DFT results

With RPBE//r2SCAN+rVV10, we obtain for the reaction Ga* + 3 F* + 2 PMe3(g) → Ga vacancy + GaF3(PMe3)2(g) at a top Ga atom (originally bonded to 5 F) on amorphous GaF3 (1.39 nm² cell) (remark: not checked against measurements; one site of one small amorphous model) a net reaction energy per atom removed of -0.05 eV.
Calculations on the reaction Al* + 3 F* + NH3(g) → Al vacancy + AlF3(NH3)(g) at a top Al atom (originally bonded to 5 F) on non-crystalline AlF3 (lateral cell area of 1.39 nm²) with ωB97M-V//r2SCAN+rVV10 (remark: not checked against measurements; one site of one small amorphous model) yield a net reaction energy per atom removed of 2.40 eV.